First-principles data

1. C in Fd-3m, Mo on C's site, net spin 2 μB at charge 0 and 1 μB at charge -1: HSE06 (0/−1) acceptor level above the valence band 4.04 eV, (0/−1) acceptor level below the conduction band 1.26 eV
2. InAl₇N₈ in #8, Li interstitial, atomically ordered alloy, each species in equilibrium with its pure elemental phase: r2SCAN with HSE06 band edges (remark: a lower state may be missing; not checked against measurements) defect formation energy at mid-gap 0.47 eV, stable charge state q at midgap E_F 1 e
3. t-ZrO₂ (110) slab in vacuum (P42/nmc, 6 cation layers), planes indexed in a 3.6 Å × 3.6 Å × 5.2 Å cell, no surface passivation, after in-plane cell relaxation, using pre-relaxation areas: HSE06 on r2SCAN+rVV10 geometries (remark: not checked against measurements; the k-mesh can miss a band edge) average ionization potential of the two surfaces 8.38 eV, mean electron affinity of the two faces 3.49 eV, calculated band gap (counting any surface states) 4.9 eV
4. a single Re adatom at an A step (with a square microfacet) of Re(0001): r2SCAN+rVV10 (remark: this method missed its lab check on barriers) hop barrier on the terrace at the top of the step 0.630 eV, step-edge diffusion barrier (hopping along the step's foot) 1.077 eV, energy barrier for an adatom at the upper step edge to hop down to the lower terrace 1.439 eV, additional step-edge barrier for hopping down, taken as descent saddle energy minus terrace saddle energy 0.764 eV, activation energy for step descent via the exchange mechanism, starting at the upper edge 0.774 eV, excess energy of the exchange-descent transition state over the terrace-diffusion transition state 0.099 eV
5. gallium nitride, Bi on the Ga site, with 1 × 10²⁰ cm⁻³ of charge-neutral defects: PBEsol (partly with r2SCAN force constants) + T-matrix and Boltzmann transport (remark: the same calculation in r2SCAN missed its lab check) average phonon-defect scattering rate at 1 THz due to the mass difference only 0.23 ns⁻¹, average phonon-defect scattering rate at 1.5 THz due to the mass difference only 1.5 ns⁻¹, average phonon-defect scattering rate at 2 THz due to the mass difference only 7.7 ns⁻¹, average phonon-defect scattering rate at 3 THz due to the mass difference only 160 ns⁻¹, average phonon-defect scattering rate at 4 THz due to the mass difference only 56 ns⁻¹, average phonon-defect scattering rate at 6 THz due to the mass difference only 33 ns⁻¹
6. hafnium tin carbide MAX phase, relaxed using the r2SCAN functional: r2SCAN + Boltzmann transport with a constant relaxation time (remark: this method missed its lab check on Hall coefficients for a constant mean free path) ordinary R_H at 295 K (H ∥ a, low-field limit, negative if electron-like) -2.99 ×10⁻¹⁰ m³/C, initial slope dρ_H/dB of the ordinary Hall resistivity at 295 K for B ∥ c (negative if electron-like) -0.905 ×10⁻¹⁰ m³/C, ordinary R_H at 295 K (low-field limit, directional average, negative if electron-like) -2.29 ×10⁻¹⁰ m³/C
7. normal-density SiO₂ continuous random network generated by bond switching, one CH4 molecule, at the minimum-energy site of one simulation cell, centre 2.83 Å from the closest atom of the guest-free glass, closest contact H···O = 2.39 Å: rev-vdW-DF2 on r2SCAN+rVV10 geometries (remark: not checked against measurements; the glass is a bond-switching model) incorporation energy E_inc (free-gas reference, negative means bound) -0.14 eV
8. an O vacancy near the interface of HfO2/SiO2 on Si0.75Ge0.25(001) strained to Si, 0.3 Å into the Si0.75Ge0.25 from interface 1, the upper (001) face of Si0.75Ge0.25 against SiO2, total charge 0, reaction: Si-Si + HF → Si-F + H-Si: HSE06 (remark: one path at one site in one model; not checked against measurements) E_IS relative to neutral site + HF(g) 0.36 eV, transition-state energy relative to the isolated neutral site and gas-phase HF 1.68 eV, FS energy referenced to the separated reactants, neutral site and gas-phase HF -0.08 eV
9. NiO(CH2CHCH2) adsorbed on Ni(111): rev-vdW-DF2 sum of net atomic Bader charges over the adsorbate -0.89 e, work function change upon adsorption at one adsorbate per 0.85 nm² -0.84 eV, harmonic ν_max of the adsorbate 3079 cm-1
10. gas-phase reaction ScCp2I → ScCp2 + I: ωB97M(2)//PBE0-D3(BJ) (remark: not checked against measurements) ΔH_diss(298 K) of the bond 364.0 kJ/mol
11. isolated Be⁰–Ge⁰ atom pair, pair energy minus the sum of the isolated-atom energies, lowest state found: scalar-relativistic Hartree-Fock (remark: not checked against measurements) E_int at R = 0.1 Å 8996.8 eV, E_int at R = 0.125 Å 6251.7 eV, E_int at R = 0.15 Å 4531.0 eV, E_int at R = 0.2 Å 2574.5 eV, E_int at R = 0.25 Å 1588.4 eV, E_int at R = 0.3 Å 1052.0 eV
12. the reaction SiH3OC(CF3)(CHC(CF3)(O))* → hfac* + SiH3* on Rh(211), hfac: hexafluoroacetylacetonate: r2SCAN+rVV10//rev-vdW-DF2 (remark: not checked against measurements; a bond is so stretched that an adsorbate may be little more than its pieces; the slab's lower magnetic state isn't used) Δ_rE for separately adsorbed species -1.95 eV
13. aqueous cleavage of the Si-O bond of Si(CH3)-O at a corner of the cage Si4O6, whose other corners bear H (a cluster model of a low-k organosilicate) by HF, explicit solvation by 3 further H2O, 1 mol dm⁻³ etchant, by an associative mechanism: PBE0-D3(BJ)/SMD//B3LYP-D4 (remark: this method missed its lab check; the change with temperature is unreliable) log10 of the per-bond transition state theory rate in s⁻¹ at 80 °C in 1 M etchant 2.4
14. amorphous In-Ga-Zn oxide (In:Ga:Zn = 1:4:1), In atom (bonded to 6 O; 3.10 Å from the defect) at interstitial H (charge -1; as a hydroxyl; nearest metals Ga at 2.4 Å, Ga at 2.5 Å, Ga at 2.9 Å, In at 3.1 Å and Ga at 3.3 Å): r²SCAN (remark: not checked against measurements; a learned potential made the glass; metals trap two of the electrons, and in HSE06 such forms are almost never as stable as charge +1; without the cell's charged background, about 0.2 eV higher per unit of positive charge; with the core hole its sign may differ) In 1s binding energy shift in the initial-state approximation, relative to the In mean in the pristine film -0.15 eV, initial-state chemical shift of the In 1s XPS binding energy from the same atom's defect-free value 0.13 eV
15. splitting of surface-bound (CH₃)₂NNH₂ into surface-bound CH₃N(CH₂)NH₂ and one hydrogen adatom on the (001) face of beta-Mo₂N terminated by molybdenum and nitrogen: optB88-vdW//rev-vdW-DF2 (remark: the same calculation in rev-vdW-DF2 missed its lab check) E_TS − E_IS, with the adsorbed reactant as initial state 0.72 eV, transition-state energy relative to the gas-phase reactant -1.18 eV
16. polar orthorhombic Hf₀.₅Zr₀.₅O₂ (space group 29) with a cation-site Ce fraction of 6.25%, biaxially strained (+2%) (111) film, single Hf₁₅Zr₁₅Ce₂O₆₄ SQS, coherent polarization reversal, O-crossing path through Pbcm (cation planes traversed): r²SCAN (remark: the same calculation in r2SCAN+rVV10 missed its lab check; real films switch at far lower fields) intrinsic coercive field from max. dE/dP along the path, forward switching 16.2 MV/cm, intrinsic coercive field from the maximum slope of the switching path, backward 16.5 MV/cm
17. 5-coordinate surface site on α-AlF₃(011̄2), top Al atom (originally bonded to 5 F) carrying 1 TMEDA (TMEDA = tetramethylethylenediamine), simulation cell with a 1.92 nm² cross-section parallel to the surface: r2SCAN+rVV10 Al Bader charge 2.64 e, combined Bader charge of the ligands 0.14 e, outward displacement of the Al atom 0.40 Å, shortest aluminum–surface bond length 1.75 Å, number of remaining Al–surface bonds 5
18. In₂O₃ (amorphous), O atom (bonded to 3 In; 2.65 Å from the defect) at interstitial H (charge +1; as a hydroxyl; nearest metals In at 2.6 Å, In at 2.6 Å, In at 2.7 Å, In at 3.1 Å and In at 3.3 Å): LAK on r2SCAN geometries (remark: such values missed their lab check; a learned potential made the glass) ¹⁷O quadrupole coupling constant (C_Q) 4.48 MHz
19. substitutional As on the Ni site 4.4 Å below the Ni-terminated δ-Ni₂Si(100) surface, unit cell with b < a < c: r2SCAN+rVV10 on rescaled rev-vdW-DF2 geometries (remark: the same calculation in rev-vdW-DF2 missed its lab check on pure metals; the clean slab may be magnetic) substitution energy ΔE_sub (As source: AsH₃ gas minus 3/2 H₂, Ni sink: bulk ferromagnetic Ni) 2.42 eV
20. (101̄0) surface of fluorinated wurtzite-type ZnO, 11.9 F atoms/nm², ligand transfer F* + TiCl4 → Cl* + TiFCl3, which hands Cl to a top Zn atom (originally bonded to 4 F and 1 O), simulation cell with a 1.34 nm² cross-section parallel to the surface: rev-vdW-DF2//r2SCAN+rVV10 (remark: r2SCAN+rVV10 missed its lab check on barriers; a higher saddle may lie on the way; a ligand has nearly transferred in the adsorbed state; a lower path may exist; includes a rearrangement after desorption; the barrier may be largely the molecule's release from another site; the saddle covers only part of the step; the surface is metastable, as it has a lower form) largest cumulative energy rise from any state to a later one on the reaction and desorption pathway 0.87 eV
21. interstitial H in non-crystalline Ga-Zn oxide of metal ratio Ga:Zn = 2:1, structure 1, 168 atoms per cell: HISS + transition-state theory with r2SCAN prefactors (remark: a learned potential made the glass; the activation energy is too high, to judge by measurements; the highest saddle's energy is only estimated) log10 of the defect diffusion coefficient in cm²/s for charge state +1 at 100 °C -21.3, log10 of the defect diffusion coefficient in cm²/s for charge state +1 at 200 °C -16.8, log10 of the defect diffusion coefficient in cm²/s for charge state +1 at 300 °C -13.8, log10 of the defect diffusion coefficient in cm²/s for charge state +1 at 400 °C -11.7
22. decomposition of surface-bound CH₃C(N)NC(CH₂)CH₂O to surface-bound CH₃C(N)NC(CH₂)CH₂ and oxygen adatom on Cu(111): optB88-vdW//rev-vdW-DF2 (remark: not checked against measurements) Δ_rE for separately adsorbed species 0.30 eV
23. hafnium carbide in #225, coherent twin on (111) whose composition plane is an anion layer: LDA on r2SCAN geometries (remark: not checked against measurements) planar fault energy 1994 mJ/m²
24. free-standing (100) slab of antipolar orthorhombic (Pbca) HfO₂ with 6 cation layers, hkl for a 10.0 × 5.2 × 5.0 Å cell, ε_biax = +1.5%, bare: r2SCAN+rVV10 (remark: not checked against measurements; it may have no barrier to the lower form; only metastable) tensile surface stress along the 5.12 Å in-plane lattice vector (compression negative) -2.77 N/m, surface stress perpendicular to the 5.12 Å cell edge (tensile positive) 0.04 N/m, magnitude of the shear component of the surface stress along the 5.12 Å axis 0.00 N/m
25. amorphous TiO2 with 4.1 OH per nm², reaction Mo(MeCp)(CO)2(NO) → Mo(CO)2(NO)* + MeCp* (Mo(MeCp)(CO)2(NO) = dicarbonyl(methylcyclopentadienyl)(nitrosyl)molybdenum), 1.46 nm² cell, gas at 10 Pa: transition-state theory on rev-vdW-DF2//r2SCAN+rVV10 (remark: this method missed its lab check on sticking probabilities; a lower path may exist; one patch of a glass that a learned potential made; the saddle may be that of another motion; with estimated vibrations) log10 of the forward rate constant from the adsorbed state (s⁻¹) at 250 °C -3.6
26. germanium, Cd at a substitutional site, each chemical potential set to the energy per atom of the pure element: rev-vdW-DF2 with HSE06 band edges (remark: an unsure finite-size correction; not checked against measurements) defect formation energy at mid-gap 1.57 eV, stable charge state q at midgap E_F -2 e
27. MgCp2 adsorbed on bare β-Ga2O3(010), adsorbed without dissociation, 0.73/nm²: rev-vdW-DF2//r2SCAN+rVV10 (remark: not checked against measurements; partly dissociated, with a bond stretched by over 18%; the surface is metastable, as it has a lower form) adsorption energy E_ads (negative = exothermic) -2.97 eV
28. clean NiSi(010) (Pnma setting, b the shortest axis), surface Si atom (bonded to 4 Ni and Si, and to F of the adsorbate; 0.1 Å above the adsorbate-free surface's top heavy atom; one of 3 alike) beside reacted SF6 (split into F3S (on Ni) and 3 × F (on Si)), surface coverage 0.89 nm⁻²: r2SCAN ΔSCF on r2SCAN+rVV10 geometries (remark: its lab check passed, but had no case like this; the thin slab distorts; the surface is metastable, as it has a lower form; other products may be lower) Si 2p3/2 BE (vs. E_F, one-point calibration to experiment) 100.06 eV, Si 2p3/2 relative binding energy (substrate line set to zero) 0.49 eV, ΔBE_initial(Si 2p3/2) vs. substrate peak 0.21 eV, final-state term of ΔE_B(Si 2p3/2) relative to the substrate peak 0.28 eV
29. bare W(110), reaction [C8H18O3P]H* + HfCp(NMe2)3 → [C8H18O3P]Hf(C5H5)(NMe2)2* + HNMe2 (HfCp(NMe2)3 = (cyclopentadienyl)tris(dimethylamido)hafnium) at a full inhibitor layer of octylphosphonic acid (bound by OctPO3H2 → PC8H18O3* + ½ H2; 5.4 per nm²), 1.48 nm² cell, gas at 10 Pa: transition-state theory on rev-vdW-DF2//r2SCAN+rVV10 (remark: not checked against measurements; from a constrained structure, not a true saddle; the final products' energy is unknown; with estimated vibrations) log10(r_net / s⁻¹) per site at 150 °C, competing reactions neglected -120.2, log10(r_net / s⁻¹) per site at 250 °C, competing reactions neglected -98.6, log10(r_net / s⁻¹) per site at 350 °C, competing reactions neglected -83.9
30. alpha-aluminum oxide in #167, Y on the Al site, charge 0, atom: O with 3 Al at 1.81 to 1.95 Å and 1 Y at 2.06 Å, 2.1 Å from the defect: r2SCAN ΔSCF (remark: such values missed their lab check) O 1s core-level shift relative to the perfect crystal -0.30 eV, initial-state O 1s binding-energy shift with respect to the pristine crystal -0.28 eV, final-state contribution to the O 1s core-level shift relative to the perfect crystal -0.02 eV
31. multilayer WS₂ (N = 4 layers) in AbA/BcB/CaC/AbA registry, site order bottom to top, uppercase = anion, symmetric double-gate doping, T_el = 300 K, fixed ions: rev-vdW-DF2 (remark: not checked against measurements) carrier density in layer 3 from the bottom normalized to the total of 1×10¹³ electrons/cm² 0.23, carrier density in layer 4 from the bottom normalized to the total of 1×10¹³ electrons/cm² 0.08, carrier density in layer 1 from the bottom normalized to the total of 3×10¹³ electrons/cm² 0.32, carrier density in layer 2 from the bottom normalized to the total of 3×10¹³ electrons/cm² 0.29, carrier density in layer 3 from the bottom normalized to the total of 3×10¹³ electrons/cm² 0.23, carrier density in layer 4 from the bottom normalized to the total of 3×10¹³ electrons/cm² 0.16
32. gas-phase reaction Mg(OEt)2 + H2O → Mg(OH)(OEt) + EtOH: r2SCAN-D4//PBE0-D3(BJ) (remark: not checked against measurements; the saddle lies below the separated products; the reactants first form a complex; the barrier from the reactants' complex may be much higher) single-step enthalpy of the transition state relative to separated reactants at 298 K -92.7 kJ/mol